hybrid DFT (HSE06) run on hexagonal La2O3 (space group P-3m1), F on O's site next to a vacancy of O, in its lowest form at each charge (remark: the spin is unsure; the supercell may bias an open shell's anisotropy; not checked against measurements) finished: slope of the formation energy with tensile biaxial strain in the (001) plane (charge -2, Fermi level at the valence band top) = -186 meV/%, slope of the formation energy with tensile strain under uniaxial stress along [100] (charge -2, Fermi level at the valence band top, minimum over orientations) = -39 meV/%, slope of the formation energy with tensile strain under uniaxial stress along [100] (charge -2, Fermi level at the valence band top, maximum over orientations) = -17 meV/%
DD-r²SCAN run on low quartz (silicon dioxide), P–C complex (P_Si–C_O), most stable geometry for each charge state (remark: the supercell may bias an open shell's anisotropy; not checked against measurements) finished: slope of the formation energy with tensile biaxial strain in the (001) plane (charge 0) = -7 meV/%, slope of the formation energy with tensile strain under uniaxial stress along [100] (charge 0, minimum over orientations) = -23 meV/%, slope of the formation energy with tensile strain under uniaxial stress along [100] (charge 0, maximum over orientations) = 25 meV/%
hybrid DFT (HSE06) run on HfSiO₄ (hafnium orthosilicate) (space group I4₁/amd, no. 141), La–F complex (La_Hf–F_O), most stable geometry for each charge state (remark: the supercell may bias an open shell's anisotropy; not checked against measurements) finished: slope of the formation energy with tensile biaxial strain in the (001) plane (charge +1, Fermi level at the valence band top) = -288 meV/%, slope of the formation energy with tensile strain under uniaxial stress along [100] (charge +1, Fermi level at the valence band top, minimum over orientations) = -164 meV/%, slope of the formation energy with tensile strain under uniaxial stress along [100] (charge +1, Fermi level at the valence band top, maximum over orientations) = -110 meV/%
DD-r²SCAN run on monoclinic hafnia, N–N complex (N_O–N_O), most stable geometry for each charge state (remark: the spin is unsure; the supercell may bias an open shell's anisotropy; not checked against measurements) finished: slope of the formation energy with tensile biaxial strain in the (001) plane (charge +2, Fermi level at the valence band top) = -56 meV/%, slope of the formation energy with tensile strain under uniaxial stress along [100] (charge +2, Fermi level at the valence band top) = 13 meV/%
hybrid DFT (HSE06) run on monoclinic ZrO2 (space group P21/c), Nb on Zr's site next to a vacancy of O, in its lowest form at each charge (remark: the supercell may bias an open shell's anisotropy; not checked against measurements) finished: slope of the formation energy with tensile biaxial strain in the (001) plane (charge -1, Fermi level at the valence band top) = -40 meV/%, slope of the formation energy with tensile strain under uniaxial stress along [100] (charge -1, Fermi level at the valence band top) = -37 meV/%
DFT (r2SCAN) run on sapphire (aluminum oxide), N–Hf complex (N_O–Hf_Al), most stable geometry for each charge state (remark: the supercell may bias an open shell's anisotropy; not checked against measurements) finished: slope of the formation energy with tensile biaxial strain in the (001) plane (charge -1, Fermi level at the valence band top) = -521 meV/%, slope of the formation energy with tensile strain under uniaxial stress along [100] (charge -1, Fermi level at the valence band top, minimum over orientations) = -210 meV/%, slope of the formation energy with tensile strain under uniaxial stress along [100] (charge -1, Fermi level at the valence band top, maximum over orientations) = -144 meV/%
hybrid DFT (HSE06) run on HfZrO4 (space group Pc), Sc on Hf's site next to a vacancy of O, an ordered alloy, in its lowest form at each charge (remark: the supercell may bias an open shell's anisotropy; not checked against measurements) finished: slope of the formation energy with tensile biaxial strain in the (001) plane (charge 0) = 39 meV/%, slope of the formation energy with tensile strain under uniaxial stress along [100] (charge 0) = 24 meV/%
DFT (r2SCAN) run on Si₂N₂O (disilicon dinitride oxide) (space group Cmc2₁, no. 36), vanadium atom occupying a Si lattice site, most stable geometry for each charge state (remark: the supercell may bias an open shell's anisotropy; not checked against measurements) finished: slope of the formation energy with tensile biaxial strain in the (001) plane (charge 0) = -112 meV/%, slope of the formation energy with tensile strain under uniaxial stress along [100] (charge 0) = -68 meV/%
DFT (r2SCAN) run on cubic yttria (space group Ia3̄, no. 206), Co atom occupying an Y lattice site, most stable geometry for each charge state (remark: the supercell may bias an open shell's anisotropy; not checked against measurements) finished: slope of the formation energy with tensile biaxial strain in the (001) plane (charge -1, Fermi level at the valence band top) = 58 meV/%, slope of the formation energy with tensile strain under uniaxial stress along [110] (charge -1, Fermi level at the valence band top, minimum over orientations) = 7 meV/%, slope of the formation energy with tensile strain under uniaxial stress along [110] (charge -1, Fermi level at the valence band top, maximum over orientations) = 39 meV/%
DD-r²SCAN run on rutile stannic oxide, Sb–Ga complex (Sb_Sn–Ga_Sn), most stable geometry for each charge state (remark: the pair may not be bound; the supercell may bias an open shell's anisotropy; not checked against measurements) finished: slope of the formation energy with tensile biaxial strain in the (001) plane (charge +2, Fermi level at the valence band top) = 60 meV/%, slope of the formation energy with tensile strain under uniaxial stress along [100] (charge +2, Fermi level at the valence band top) = 12 meV/%
hybrid DFT (HSE06) run on rhombohedral LAO, vacancy–Hf complex (Vac_O–Hf_Al), most stable geometry for each charge state (remark: rough, as the host's stress is far from linear; the supercell may bias an open shell's anisotropy; not checked against measurements) finished: slope of the formation energy with tensile biaxial strain in the (001) plane (charge 0) = -260 meV/%, slope of the formation energy with tensile strain under uniaxial stress along [100] (charge 0, minimum over orientations) = -92 meV/%, slope of the formation energy with tensile strain under uniaxial stress along [100] (charge 0, maximum over orientations) = -15 meV/%
DFT (r2SCAN) run on cubic Sc2O3 (space group Ia-3), Al on Sc's site next to N on O's site, in its lowest form at each charge (remark: the supercell may bias an open shell's anisotropy; not checked against measurements) finished: slope of the formation energy with tensile biaxial strain in the (001) plane (charge +2, Fermi level at the valence band top, minimum over orientations) = -58 meV/%, slope of the formation energy with tensile biaxial strain in the (001) plane (charge +2, Fermi level at the valence band top, maximum over orientations) = 122 meV/%, slope of the formation energy with tensile strain under uniaxial stress along [110] (charge +2, Fermi level at the valence band top, minimum over orientations) = -68 meV/%, slope of the formation energy with tensile strain under uniaxial stress along [110] (charge +2, Fermi level at the valence band top, maximum over orientations) = 85 meV/%
DFT (r2SCAN) run on β-Ga2O3 (space group C2/m), Li on Ga's site next to Zr on Ga's site, in its lowest form at each charge (remark: the supercell may bias an open shell's anisotropy; not checked against measurements) finished: slope of the formation energy with tensile biaxial strain in the (001) plane (charge 0) = -194 meV/%, slope of the formation energy with tensile strain under uniaxial stress along [100] (charge 0) = -61 meV/%
hybrid DFT (HSE06) run on MgO (magnesia), vacancy–Ga complex (Vac_O–Ga_Mg), most stable geometry for each charge state (remark: the supercell may bias an open shell's anisotropy; not checked against measurements) finished: slope of the formation energy with tensile biaxial strain in the (001) plane (charge 0, minimum over orientations) = -138 meV/%, slope of the formation energy with tensile biaxial strain in the (001) plane (charge 0, maximum over orientations) = -82 meV/%, slope of the formation energy with tensile strain under uniaxial stress along [110] (charge 0, minimum over orientations) = -66 meV/%, slope of the formation energy with tensile strain under uniaxial stress along [110] (charge 0, maximum over orientations) = -39 meV/%
DFT (r2SCAN) run on cubic calcium fluoride, Na–Na complex (Na_Ca–Na_Ca), most stable geometry for each charge state (remark: the supercell may bias an open shell's anisotropy; not checked against measurements) finished: slope of the formation energy with tensile biaxial strain in the (001) plane (charge -1, Fermi level at the valence band top, minimum over orientations) = -83 meV/%, slope of the formation energy with tensile biaxial strain in the (001) plane (charge -1, Fermi level at the valence band top, maximum over orientations) = 0 meV/%, slope of the formation energy with tensile strain under uniaxial stress along [110] (charge -1, Fermi level at the valence band top, minimum over orientations) = -22 meV/%, slope of the formation energy with tensile strain under uniaxial stress along [110] (charge -1, Fermi level at the valence band top, maximum over orientations) = 0 meV/%
hybrid DFT (HSE06) run on β-Si3N4 (space group P63/m), C on N's site next to Mg on Si's site, in its lowest form at each charge (remark: the pair may not be bound; the supercell may bias an open shell's anisotropy; not checked against measurements) finished: slope of the formation energy with tensile biaxial strain in the (001) plane (charge -2, Fermi level at the valence band top) = -260 meV/%, slope of the formation energy with tensile strain under uniaxial stress along [100] (charge -2, Fermi level at the valence band top, minimum over orientations) = -115 meV/%, slope of the formation energy with tensile strain under uniaxial stress along [100] (charge -2, Fermi level at the valence band top, maximum over orientations) = -37 meV/%